Computed values

Compound, Symmetry, Theory, Result
monoclinic Ag2 Ba2 Cd2 S5, C2/m, PET-OMAD-S+D3(BJ) (machine-learned potential), "polycrystalline shear modulus in the Voigt-Reuss-Hill approximation 21.44 GPa; E_Hill 56.60 GPa; maximum zone-centre vibrational frequency of the computational cell 313.3 cm^-1; Hill-averaged Poisson ratio 0.320; longitudinal sound velocity vl (polycrystalline) 3.696 km/s; speed of sound (shear waves, polycrystal) 1.902 km/s"
rhombohedral Hg7 S4 Te3, R3m, PET-OMat-S (machine-learned potential), polycrystalline shear modulus in the Voigt-Reuss-Hill approximation 14.02 GPa; E_Hill 37.61 GPa; elastic stiffness c11 61.39 GPa; elastic stiffness c12 27.55 GPa; elastic stiffness c13 27.19 GPa; elastic stiffness c33 69.53 GPa
hexagonal B1 Ga1 Ta2, P6_3/mmc, PET-OMat-S (machine-learned potential), polycrystalline shear modulus in the Voigt-Reuss-Hill approximation 103.2 GPa; E_Hill 256.6 GPa; elastic stiffness c11 279.2 GPa; elastic stiffness c12 101.3 GPa; elastic stiffness c13 112.8 GPa; elastic stiffness c33 285.9 GPa
rhombohedral Al2 Ga1 In2 P5, R3m, GFN1-xTB (tight binding), polycrystalline shear modulus in the Voigt-Reuss-Hill approximation 31.49 GPa; E_Hill 82.12 GPa; elastic stiffness c11 115.3 GPa; elastic stiffness c12 48.14 GPa; elastic stiffness c13 42.67 GPa; elastic stiffness c33 131.5 GPa
trigonal Al2 As3 In4 Sb3, P3m1, PET-OMat-S (machine-learned potential), polycrystalline shear modulus in the Voigt-Reuss-Hill approximation 21.35 GPa; E_Hill 55.26 GPa; elastic stiffness c11 71.66 GPa; elastic stiffness c12 32.70 GPa; elastic stiffness c13 25.95 GPa; elastic stiffness c33 90.42 GPa
CsBaSb, P4/nmm, PET-OMat-S+D3(BJ) (machine-learned potential), polycrystalline shear modulus in the Voigt-Reuss-Hill approximation 5.84 GPa; E_Hill 15.57 GPa; elastic stiffness c11 23.17 GPa; elastic stiffness c12 14.80 GPa; elastic stiffness c13 9.12 GPa; elastic stiffness c33 26.37 GPa
LiYAuIn, F-43m, PET-OMat-S (machine-learned potential), polycrystalline shear modulus in the Voigt-Reuss-Hill approximation 39.20 GPa; E_Hill 99.69 GPa; elastic stiffness c11 105.7 GPa; elastic stiffness c12 56.16 GPa; elastic stiffness c44 53.33 GPa; Hill-averaged Poisson ratio 0.271
triclinic Ag1 In1 Se1 Sn1 Te3, P1, MACE-MPA-0+D3(BJ) (machine-learned potential), polycrystalline shear modulus in the Voigt-Reuss-Hill approximation 12.29 GPa; E_Hill 32.42 GPa; maximum zone-centre vibrational frequency of the computational cell 201.6 cm^-1; mixing enthalpy with respect to I-4 AgInSnTe4 and I-4 AgInSnSe4 1.470 meV atom⁻¹; Hill-averaged Poisson ratio 0.319; longitudinal sound velocity vl (polycrystalline) 2.783 km/s
rhombohedral Al7 As1 N2 P4, R3m, PET-OMat-S (machine-learned potential), polycrystalline shear modulus in the Voigt-Reuss-Hill approximation 42.71 GPa; E_Hill 110.5 GPa; elastic stiffness c11 140.0 GPa; elastic stiffness c12 62.34 GPa; elastic stiffness c13 50.72 GPa; elastic stiffness c33 205.0 GPa
Sc2PSe, P4/mmm, PET-OMAD-S (machine-learned potential), polycrystalline shear modulus in the Voigt-Reuss-Hill approximation 56.56 GPa; E_Hill 139.6 GPa; elastic stiffness c11 156.0 GPa; elastic stiffness c12 87.87 GPa; elastic stiffness c13 16.36 GPa; elastic stiffness c33 235.4 GPa
tetragonal Ag1 Al1 Hg2 S4, I-42m, PBEsol, polycrystalline shear modulus in the Voigt-Reuss-Hill approximation 17.97 GPa; E_Hill 49.45 GPa; elastic stiffness c11 82.79 GPa; elastic stiffness c12 59.76 GPa; elastic stiffness c13 59.05 GPa
trigonal S10 Sn3 Ti2, P-3m1, MACE-MPA-0+D3(BJ) (machine-learned potential), polycrystalline shear modulus in the Voigt-Reuss-Hill approximation 27.47 GPa; E_Hill 69.04 GPa; elastic stiffness c11 140.6 GPa; elastic stiffness c12 41.84 GPa; elastic stiffness c13 16.29 GPa; elastic stiffness c33 52.92 GPa
tetragonal ordered In0.25Ga0.75Sb, P-4m2, PET-MAD-S 1.6 (machine-learned potential), polycrystalline shear modulus in the Voigt-Reuss-Hill approximation 26.01 GPa; E_Hill 65.68 GPa; elastic stiffness c11 85.44 GPa; elastic stiffness c12 17.57 GPa; elastic stiffness c13 34.71 GPa; elastic stiffness c33 70.33 GPa
IrSi2, I4/mcm, PET-OMat-S (machine-learned potential), polycrystalline shear modulus in the Voigt-Reuss-Hill approximation 72.67 GPa; E_Hill 194.2 GPa; elastic stiffness c11 342.0 GPa; elastic stiffness c12 144.1 GPa; elastic stiffness c13 91.54 GPa; elastic stiffness c33 444.8 GPa
monoclinic ordered Al0.5In0.5F2, C2/c, PET-MAD-S 1.6 (machine-learned potential), "polycrystalline shear modulus in the Voigt-Reuss-Hill approximation 20.67 GPa; E_Hill 53.78 GPa; Hill-averaged Poisson ratio 0.301; longitudinal sound velocity vl (polycrystalline) 4.000 km/s; speed of sound (shear waves, polycrystal) 2.134 km/s; elastic-constant Debye temperature TD 299.7 K"
tetragonal As3 Cd4 Cs1, P4/mmm, PET-OMAD-S (machine-learned potential), polycrystalline shear modulus in the Voigt-Reuss-Hill approximation 15.06 GPa; E_Hill 38.52 GPa; elastic stiffness c11 68.24 GPa; elastic stiffness c12 16.56 GPa; elastic stiffness c13 16.44 GPa; elastic stiffness c33 36.71 GPa
In4GaP4As, Imm2, PET-MAD-S 1.6 (machine-learned potential), "polycrystalline shear modulus in the Voigt-Reuss-Hill approximation 32.60 GPa; E_Hill 83.80 GPa; Hill-averaged Poisson ratio 0.285; empirically estimated Vickers hardness 4.923 GPa; longitudinal sound velocity vl (polycrystalline) 4.743 km/s; speed of sound (shear waves, polycrystal) 2.600 km/s"
HfNb3P4, Pm-3m, PET-OMAD-S (machine-learned potential), polycrystalline shear modulus in the Voigt-Reuss-Hill approximation 54.53 GPa; E_Hill 147.4 GPa; elastic stiffness c11 351.9 GPa; elastic stiffness c12 72.88 GPa; elastic stiffness c44 25.54 GPa; Hill-averaged Poisson ratio 0.352
GaAlS2Se, Cm, PET-OMAD-S (machine-learned potential), "polycrystalline shear modulus in the Voigt-Reuss-Hill approximation 18.19 GPa; E_Hill 45.58 GPa; Hill-averaged Poisson ratio 0.253; longitudinal sound velocity vl (polycrystalline) 3.934 km/s; speed of sound (shear waves, polycrystal) 2.264 km/s; elastic-constant Debye temperature TD 265.4 K"
monoclinic Li1 Sn3 Ti6 Zn2, C2/m, PET-OMat-S (machine-learned potential), polycrystalline shear modulus in the Voigt-Reuss-Hill approximation 53.41 GPa; E_Hill 136.0 GPa; maximum zone-centre vibrational frequency of the computational cell 421.7 cm^-1; mixing enthalpy with respect to P4/mmm Ti2ZnSn and P4/mmm Ti2LiSn -7.520 meV atom⁻¹; Hill-averaged Poisson ratio 0.273; longitudinal sound velocity vl (polycrystalline) 5.241 km/s
hexagonal In1 N2 Zn1 Zr4, P-6m2, SevenNet-0 (machine-learned potential), polycrystalline shear modulus in the Voigt-Reuss-Hill approximation 42.20 GPa; E_Hill 114.1 GPa; elastic stiffness c11 183.6 GPa; elastic stiffness c12 94.06 GPa; elastic stiffness c13 109.1 GPa; elastic stiffness c33 168.1 GPa
cubic I1 Na1 O6 Ra2, Fm-3m, PET-MAD-S 1.6 (machine-learned potential), polycrystalline shear modulus in the Voigt-Reuss-Hill approximation 46.27 GPa; E_Hill 114.3 GPa; elastic stiffness c11 127.0 GPa; elastic stiffness c12 44.22 GPa; elastic stiffness c44 49.84 GPa; Hill-averaged Poisson ratio 0.235
monoclinic Ag1 Au1 Ca2 O4, C2/m, MACE-MPA-0 (machine-learned potential), "polycrystalline shear modulus in the Voigt-Reuss-Hill approximation 35.52 GPa; E_Hill 92.69 GPa; Hill-averaged Poisson ratio 0.305; longitudinal sound velocity vl (polycrystalline) 4.406 km/s; speed of sound (shear waves, polycrystal) 2.335 km/s; elastic-constant Debye temperature TD 320.1 K"
orthorhombic ordered ScAs0.25Sb0.75, Cmmm, MACE-MPA-0 (machine-learned potential), "polycrystalline shear modulus in the Voigt-Reuss-Hill approximation 42.38 GPa; E_Hill 105.7 GPa; Hill-averaged Poisson ratio 0.247; longitudinal sound velocity vl (polycrystalline) 4.881 km/s; speed of sound (shear waves, polycrystal) 2.830 km/s; elastic-constant Debye temperature TD 322.7 K"